DFT results

According to r2SCAN, LaNiAs (P-6m2) has an incompressibility of 103 GPa.
According to r2SCAN, Hf4NiP (P4/mcc) has an incompressibility of 147 GPa.
At the r2SCAN level, Mg₅In₄ (I4/mmm) shows an incompressibility of 46 GPa.
According to r2SCAN, Sr₂W₂N₅ (C2/m) has an incompressibility of 114 GPa.
At the r2SCAN level, NbIr (P2₁/m) shows an incompressibility of 255 GPa. Measurements on NbIr (CuAu type, P4/mmm) find a bulk modulus of 301 GPa.
At the r²SCAN+U level, BaCr₂(SeO₃)₄ (P-1) shows an incompressibility of 57 GPa.
According to r2SCAN, Sc6Mg5Al (Cmmm) has an incompressibility of 56 GPa.
According to r²SCAN+rVV10, Hg3CdSe4 (I-42m) has an incompressibility of 51 GPa.
At the r2SCAN level, ScCu₅Ga₂ (P4/mmm) shows an incompressibility of 126 GPa.
At the r²SCAN+U level, ZnCrSnF₆ (Cc) shows an incompressibility of 25 GPa.
According to r2SCAN, potassium hydrogen disilicate (KSi₂O₄(OH)) (C2/m) has an incompressibility of 34 GPa.
At the r2SCAN level, CaAu4Ge2 (C2/m) shows an incompressibility of 86 GPa.